Computed values

crystal  system  functional  remark  greatest recoil energy of any of the slab's Si atoms [eV]  greatest recoil energy of any of the slab's O atoms [eV]  greatest recoil energy of any of the slab's Cl atoms [eV]  greatest recoil energy of any of the slab's H atoms [eV]
α-quartz SiO2(0001) bearing 9.7 nm⁻² geminal silanols, OH-to-Cl exchanged at 6.3 nm⁻²  one impact of a neutral 50 eV Ar atom, perpendicular incidence, aimed 0.1 Å off the highest Si atom, path 1.97 Å from Cl (2.7 Å above the top) and 1.32 Å from H (1.7 Å above the top), substrate at 0 K  r²SCAN molecular dynamics  the total energy wasn't well conserved; one trajectory, not a mean  8.26  6.20  22.07  0.63